Computed values

1. F₅InMn (space group C2/c): r²SCAN+U and HSE06 high-frequency dielectric constant 2.18, optical index n 1.47, birefringence Δn 0.028, reflectance R (hν < Eg) 0.037, electronic contribution to the polarizability 6.96 Å³ per formula unit, highest polar longitudinal optical phonon frequency 636 cm^-1
2. AgB₃O₅ (space group Pna2₁), calculated at 300 K: DFT-r2SCAN lattice contribution to the thermal conductivity along a within one grain of size 100 nm 1.9 W m⁻¹ K⁻¹, lattice thermal conductivity κL of an individual 100 nm crystallite along the b axis 1.9 W m⁻¹ K⁻¹, lattice thermal conductivity along the c axis within a single 100 nm grain 2.4 W m⁻¹ K⁻¹
3. Pt2CuIn (space group P4/mmm), holes: r²SCAN + SOC (remark: The undoped crystal's own electrons and holes change the coefficient by 10 μV/K or more up to 10²¹ per cm³ at 300 K, up to 10²¹ at 600 K and up to 10²¹ at 900 K, and the second set's often at heavier doping and lower temperature too. Those values hang on the overlap, and on giving electrons and holes the same relaxation time) (S²σ/τ)_max at room temperature 0.033 ×10¹⁰ W/(m K² s), (S²σ/τ)_max at T = 600 K 0.086 ×10¹⁰ W/(m K² s), (S²σ/τ)_max at T = 900 K 0.13 ×10¹⁰ W/(m K² s)
4. LaYS2F2 (space group P4mm), holes: r²SCAN + SOC S (900 K, doping 1e+18 cm⁻³) 776 μV/K, S (900 K, doping 1e+19 cm⁻³) 578 μV/K, S (900 K, doping 1e+20 cm⁻³) 382 μV/K, S (900 K, doping 1e+21 cm⁻³) 196 μV/K
5. BaO₈PdS₂ (space group C2/m), electron carriers: r²SCAN + SOC S (300 K, doping 1e+18 cm⁻³) -738 μV/K, S (300 K, doping 1e+19 cm⁻³) -539 μV/K, S (300 K, doping 1e+20 cm⁻³) -340 μV/K, S (300 K, doping 1e+21 cm⁻³) -130 μV/K
6. ZrSe₂ (zirconium diselenide) (space group P6₃mc): DFT-r2SCAN powder d_eff 12.1 pm/V, largest nonlinear optical coefficient d with fundamental and second harmonic polarised in the same direction 29.6 pm/V, Miller's ratio 0.016 pm/V
7. alpha-gallium oxyhydroxide (space group Pnma), calculated at 600 K: DFT-r2SCAN cubic-to-harmonic force ratio in percent at classical thermal displacements 23, percent 4-phonon contribution to τ⁻¹ of heat-carrying phonons 8, percentage of lattice thermal conductivity from wave-like tunnelling 11
8. BaCClNS (space group P2₁/m): DFT-r2SCAN one-dimensional rms displacement of Ba atoms at 298 K 0.122 Å, one-dimensional rms displacement of C atoms at 298 K 0.130 Å, one-dimensional rms displacement of N atoms at 298 K 0.152 Å, one-dimensional rms displacement of S atoms at 298 K 0.143 Å, one-dimensional rms displacement of Cl atoms at 298 K 0.134 Å
9. C12H12CdCl2N2O2 (space group P-1), electrons: r²SCAN + SOC (S²σ/τ)_max at room temperature 5.3 ×10¹⁰ W/(m K² s), (S²σ/τ)_max at T = 600 K 7.8 ×10¹⁰ W/(m K² s), (S²σ/τ)_max at T = 900 K 8.5 ×10¹⁰ W/(m K² s)
10. BiCuS₄Zr (space group Imma): DFT-r2SCAN average ħω_LO 30 meV
11. AlC₃Nb₄ (space group P6₃/mmc), hole carriers: r²SCAN + SOC (remark: The undoped crystal's own electrons and holes change the coefficient by 10 μV/K or more up to 10²¹ per cm³ at 300 K, up to 10²¹ at 600 K and up to 10²¹ at 900 K, and the second set's often at heavier doping and lower temperature too. Those values, of which some even have their sign reversed, hang on the overlap, and on giving electrons and holes the same relaxation time. r2SCAN can close a real gap. HSE06 gives these bands no gap) S (900 K, doping 1e+18 cm⁻³) -37 μV/K, S (900 K, doping 1e+19 cm⁻³) -37 μV/K, S (900 K, doping 1e+20 cm⁻³) -37 μV/K, S (900 K, doping 1e+21 cm⁻³) -37 μV/K
12. alpha-MoSi2 (space group I4/mmm): DFT-r2SCAN phonon cutoff energy 58 meV
13. Ag₂MnS₄Sn (space group I-42m), calculated at 300 K: DFT-r2SCAN heat-carrier mean free path (median) 5.8 nm, v_median of heat-carrying phonons 1.6 km s⁻¹, τ_median of heat-conducting phonons 4.1 ps
14. BaP₃ (space group C2/m): r²SCAN+rVV10 Δa/a0 in percent at a ΔV/V0 of 1% 0.37, per cent change in b-axis length for a unit-cell volume change of 1 per cent 0.31, Δc/c (%) per 1% ΔV/V 0.25
15. Al₅P₃S₃ (space group Pmm2), calculated at 300 K: DFT-r2SCAN frequency at 50% cumulative lattice thermal conductivity for 100 nm grains 116 cm^-1, frequency at 90% cumulative lattice thermal conductivity for 100 nm grains 229 cm^-1
16. B-type dysprosium oxide, Dy 3d level, reference: dysprosium, in space group 194: DFT-r2SCAN chemical shift of the core level -0.85 eV, initial-state term of the binding energy shift ΔEB -3.42 eV, core-hole screening contribution to the binding energy shift 2.57 eV